Computed values

[TASK] SnZn2SiN4 in Pmn21, (110) facet, 8.4 Å thin film: electron affinity = 3.15 eV
[HSE06+D3(BJ)] VSn2S5Se in Cm, sheet, 1 layer: magnetic moment = 0.11 μB/atom
[HISS] Mo5S7SeTe2, free-standing 2D crystal (remark: doubtful): electron affinity = 4.06 eV
[WC] α-Rb2Te in Pnma, (001) surface, 10.9 Å film (remark: doubtful: it includes the strain energy of another functional's geometry): surface energy = 0.21 J/m2